DFT results

Compound, Case, Method, Remark, "Adsorption energy per adsorbate averaged over the adlayer, 6.8 per square nanometre, negative if bound [eV]", "Adsorption energy per adsorbate averaged over the adlayer, 10.2 per square nanometre, negative if bound [eV]"
an adlayer of CH3 on Al-terminated D023-ZrAl3(110), 1.47 nm² cell, RPBE//rev-vdW-DF2, not checked against measurements; the surface itself rearranges, -1.58, -1.28